r²SCAN+SOC predicts that the Zr<sub>4</sub>IrGa(100) surface (space group I422) (d<sub>slab</sub> = 16.5 Å) has a surface energy of 2.04 J/m2. HSE predicts that PdSn (space group Pnma) has a calculated band gap of 0.00 eV. When PdSn (Pnma) is measured, the band gap is 0 eV (B31, a metal, no gap).